Simulation summary

| crystal | space group | case | method | remark | result | experiment |
|---|---|---|---|---|---|---|
| NaLiTa2O6 | R3 | -3% biaxial strain in the (10-10) plane, other dimensions held | AM05 | - | hole eff. mass (directional harmonic avg.) 2.422 m_e | - |
| Sr3HfZr2O9 | P4/mmm | - | PBEsol | doubtful | hole eff. mass (directional harmonic avg.) 1.227 m_e | - |
| In₃GaAl₂Sb₆ | #115 | - | PBEsol | doubtful: the gap is so narrow that the bands may be inverted | hole eff. mass (directional harmonic avg.) 0.051 m_e | - |
| GeC3O8 | C2 | - | optB88-vdW | - | hole eff. mass (directional harmonic avg.) 2.069 m_e | - |
| tetragonal PbTiO3 | P4mm | - | r2SCAN | - | hole eff. mass (directional harmonic avg.) 0.495 m_e | - |
| BiTaO₄ | #65 | - | vdW-DF-cx | - | hole eff. mass (directional harmonic avg.) 0.408 m_e | - |
| Ga₂AlAs₃ | #44 | +0.8% axial strain in the [010] direction | PBE | - | hole eff. mass (directional harmonic avg.) 0.104 m_e; elastic strain energy 0.473 meV atom⁻¹; σ_uniaxial (tensile > 0) 0.815 GPa | - |
| ZnSiP₂ | #122 | in the unit cell of ZnGeP₂ | PBE | - | hole eff. mass (directional harmonic avg.) 0.259 m_e; polycrystalline shear modulus in the Voigt-Reuss-Hill approximation 50.89 GPa; modulus of elasticity (Hill average) 120.7 GPa; elastic stiffness c11 112.4 GPa; elastic stiffness c12 38.60 GPa | unstrained ZnSiP2 (I-42d): hole mass = 0.4 m_e (300 K, Hall effect) |
| Pb₂AlBiO₆ | #225 | at 8 gigapascals | GLLB-SC | doubtful: the differences between the cells may be largely numerical noise or rounding | hole eff. mass (directional harmonic avg.) 0.679 m_e | - |
| Y₂Sc₂GaN₅ | #160 | under biaxial strain of -3% in the (0001) plane | PBEsol | doubtful: the gap is so narrow that the bands may be inverted | hole eff. mass (directional harmonic avg.) 0.483 m_e | - |
| LiBS2 | R3m | at 8 GPa | PBE | - | hole eff. mass (directional harmonic avg.) 0.794 m_e | - |
| CdLaScO₄ | #107 | - | PBE | - | hole eff. mass (directional harmonic avg.) 1.134 m_e | - |
| double perovskite MgLa₂TiO₆ | - | +1.6% strain along [100], no Poisson relaxation | PBEsol | doubtful | hole eff. mass (directional harmonic avg.) 1.143 m_e | - |
| PtSe₂ | - | free-standing 2D crystal, uniaxial strain of +0.5% in the sheet plane, transverse to the shortest primitive vector | PBEsol | doubtful | hole eff. mass (directional harmonic avg.) 3.402 m_e | - |
| cubic perovskite BaTiO₃ | - | - | PBE+U | doubtful | hole eff. mass (directional harmonic avg.) 1.171 m_e | - |
| O | #154 | - | vdW-DF-C09 | - | hole eff. mass (directional harmonic avg.) 3.352 m_e | - |